Computed values

We ran MS0 on triclinic Rb2Hg3Ti2S8 [P-1] (cell parameters taken from Rb2Hg3Sn2S8) and found that its computed minimum vertical band gap is 2.363 eV.